DFT results

Crystal & Space group & Theory & Result \\
\hline
TaNiGa & F-43m, #216 & r²SCAN & electron DOS mass mde 1.2 m0; CB effective density of states at room temperature 3.5e+19 per cm³; CB1–CB2 separation 1.09 eV; hole mass 0.32 m0; DOS effective mass m*_DOS (holes) 1.2 m0; effective density of states at the valence band edge at room temperature 3.2e+19 per cm³ \\
C26H20N2O8 & P-1, #2 & r2SCAN+rVV10 & average electron effective mass 2.90 m0 \\
C26H27NO4 & P1, #1 & r2SCAN+rVV10 shifted to the HSE06 gap & refractive index n (λ → ∞) 1.72; high-frequency relative permittivity 2.96; index of refraction n for 589 nm light 1.76; optical anisotropy Δn in the long-wavelength limit 0.113; birefringence at a wavelength of 589 nm 0.122; Abbe number (νd) 26 \\
Tl4US4 & C2/m, #12 & r2SCAN+rVV10 & distance between the nearest uranium and sulfur atoms 2.67 angstrom; distance between the nearest thallium and sulfur atoms 2.88 angstrom \\
C6H8Cl2CuN2 & C2/m & r2SCAN+rVV10 & principal EFG component Vzz at the N site -6.16 ×10²¹ V/m²; N quadrupolar asymmetry parameter ηQ 0.37; absolute value of the nuclear quadrupole coupling constant of nitrogen 3.04 MHz; highest pure quadrupole resonance frequency of nitrogen 2.57 MHz; principal EFG component Vzz at the Cu site -10.4 ×10²¹ V/m²; Cu quadrupolar asymmetry parameter ηQ 0.32 \\
Ba3BeZr6Cl18 & R-3c, #167 & HSE & calculated Eg (direct) 1.71 eV; calculated fundamental gap including spin–orbit effects 1.69 eV \\
Zn(NO3)2 & Pa-3 & HSE & calculated Eg (direct) 5.57 eV; calculated fundamental gap including spin–orbit effects 5.52 eV \\
PdPt14Ga & Amm2 & r²SCAN & Pd 4d projected DOS at the Fermi level (states/eV per Pd atom) 1.36; Pt 5d projected DOS at the Fermi level (states/eV per Pt atom) 1.55; Ga 4s projected DOS at the Fermi level (states/eV per Ga atom) 0.11; Ga 4p projected DOS at the Fermi level (states/eV per Ga atom) 0.15 \\